Simulation summary

We ran r2SCAN on a neutral Ge vacancy in Ag2In2GeS6 in Cc (Ge-rich) and found that its E_form is 3.0 eV. When a neutral Os monovacancy in DyOs2Si2 in I4/mmm (Os-rich) is calculated with r2SCAN, the E_form is 1.9 eV. We ran r2SCAN on a neutral C monovacancy in Nb4BC2 in Cmcm (C-rich) and found that its E_form is 1.9 eV. We ran r2SCAN on a neutral B monovacancy in rhombohedral tetraboron carbide in R-3m (site 18h at 0.17 0.83 0.14, B-rich) and found that its E_form is 4.7 eV. We ran r2SCAN+rVV10 on a neutral Ag monovacancy in Sr2LaAgSe4 in P2/m (Ag-rich) and found that its E_form is 0.9 eV. We ran r2SCAN on a neutral Tb monovacancy in TbPd2Ge2 in I4/mmm (Tb-rich) and found that its E_form is 4.3 eV. We ran r2SCAN+rVV10 on a neutral Pd monovacancy in K4PdP2S8 in P-1 (Pd-rich) and found that its E_form is 2.6 eV. We ran r2SCAN on a neutral P monovacancy in Ca2ZnAsP in Cmc21 (P-rich) and found that its E_form is 3.4 eV.